Calculated properties

## monoclinic hafnium(IV) oxide, defect pair of interstitial H and a substitutional Mg impurity at the Hf site, charge -1, C1 symmetry, local vibrational mode: the highest of 3, mainly a stretch of O-H
r²SCAN results
remark: rough, as the stretch pulls hard on its neighbours
deuterium isotopic shift Δν in the harmonic approximation (D substituted for the defect H): -859.0 cm⁻¹
ratio of harmonic wavenumbers before and after replacing the H atom in the defect with deuterium: 1.371
¹⁶O → ¹⁸O isotope shift of the harmonic frequency for an O atom 0.99 Å from the defect H atom: -10.8 cm⁻¹

## amorphous Si4O5N2, one H2O molecule, at one cell's lowest site, centred 2.26 Å from the nearest atom of the undisturbed glass, closest contact H to O 2.05 Å, at rest
r2SCAN+rVV10 results
remark: a learned potential made the glass; for the intact gas, which may also react with the glass
net Bader charge on the molecule: 0.01 e
bond length (maximum over the molecule's bonds): 0.978 Å
Δr_max of the host atoms: 0.27 Å
distortion energy of the glass matrix: 0.72 eV